Calculated properties

Ga2La5 (space group Ibam) / r²SCAN / imaginary part of the interband dielectric function at 3 eV: 11 / imaginary part of the interband dielectric function at 5 eV: 5.2
FeCa2Ge2 (space group C2/m) / r²SCAN / max. atomic-sphere spin moment ms: 2.84 μ_B